First-principles data

When the point defect Mn(Ga) in ZnInGaO4 (indium gallium zinc oxide) [No. 160] (ordered configuration, charge state 0, spin S = 4/2) is calculated with r2SCAN, the Mn–O distance to the 2 nearest O neighbors is 1.91 angstrom, the force constant k of the Mn–O stretch (2 nearest O atoms) is 7.6 eV/Å², the interatomic distance r(Mn–O) to the 3rd through 5th closest O atoms is 1.97 angstrom and the Mn–O bond-stretching force constant k (3rd–5th closest O atoms) is 5.0 eV/Å².